Calculations on hexagonal BaBr2 (space group P-62m) with r2SCAN+rVV10 yield a maximum phonon frequency of 164 cm-1, a highest zone-center longitudinal optical phonon frequency of 164 cm-1, a ⟨ωph⟩ of 88 cm-1, a ΘD from the first moment of the phonon DOS of 169 K, a largest phonon band gap of 0 cm-1 and an E_ZPE of 16.4 meV/atom. With HSE06 + spin-orbit coupling, we obtain for p-type carriers in ZnCN2 (zinc cyanamide) (space group I-42d) a maximum power factor per unit relaxation time (PF/τ) at room temperature of 22 ×10¹⁰ W/(m K² s), a maximum power factor per unit relaxation time (PF/τ) at 600 K of 44 ×10¹⁰ W/(m K² s) and a maximum power factor per unit relaxation time (PF/τ) at 900 K of 57 ×10¹⁰ W/(m K² s). Calculations on SrLaMgTaO6 (space group Pc) with r2SCAN yield an ε(0) of 24.5. Calculations on Cs4Mn3Cl10 (space group I4/mmm) with r2SCAN+U+rVV10 yield an average on-site force constant of Cs of 32 N/m, an average on-site force constant of Mn of 77 N/m and an average on-site force constant of Cl of 50 N/m. Calculations on MnWO4 (space group P2/c) (at 600 K) with r2SCAN+U yield an ω at 50% κph accumulation (100 nm grains) of 83 cm-1 and an ω at 90% κph accumulation (100 nm grains) of 523 cm-1. With r2SCAN, we obtain for Sr2Zr3O8 (space group C2/m) an E_form of -3.57 eV per atom. Calculations on Tm6ReO12 (space group R-3) with r2SCAN yield a maximum phonon frequency of 783 cm-1, a ⟨ωph⟩ of 327 cm-1, a ΘD from the first moment of the phonon DOS of 628 K, a largest phonon band gap of 63 cm-1, an E_ZPE of 60.8 meV/atom and a specific heat at constant volume at 298 K of 0.269 J/g·K. With HSE06 + spin-orbit coupling, we obtain for free carriers (electrons) in AgAlTeS (space group Cc) a peak relaxation-time-normalized power factor at 600 K with S at least 100 μV K⁻¹ in absolute value of 4.8 ×10¹⁰ W/(m K² s) and a peak relaxation-time-normalized power factor at 900 K with S at least 100 μV K⁻¹ in absolute value of 10 ×10¹⁰ W/(m K² s). Calculations on LaAuO2 (space group Immm) (at 300 K) with r2SCAN yield a median heat-carrier MFP of 85 nm, a median speed of heat-carrying phonons of 1.9 km/s and a median phonon lifetime (heat-carrying modes) of 36 ps. Calculations on PtSnSe4 (space group C2/m) with r2SCAN+rVV10 yield a phonon free energy Fph(50 K) of 28 meV/atom, a phonon free energy Fph(100 K) of 24 meV/atom, a phonon free energy Fph(200 K) of 4 meV/atom, a phonon free energy Fph(298 K) of -28 meV/atom, a phonon free energy Fph(600 K) of -167 meV/atom and a phonon free energy Fph(1000 K) of -412 meV/atom. With r2SCAN, we obtain for A15 V3Ir a relative increase in electrical resistivity with temperature at room temperature of 0.40 % per K, an electrical resistivity at 77 K of 1.5 uOhm cm, a 8 nm wire resistivity at room temperature along the best of three axes of 32 uOhm cm, a current-weighted carrier mean free path ℓ (300 K) of 8.4 nm, a Drude relaxation time at room temperature of 18 fs and an electronic heat conductivity λe at room temperature by the Wiedemann–Franz–Lorenz law of 44 W m-1 K-1. Calculations on clinopyroxene CaMnSi2O6 (for T = 600 K) with r2SCAN+U yield a frequency below which phonons contribute 50% of κL of 98 cm-1 and a frequency below which phonons contribute 90% of κL of 491 cm-1.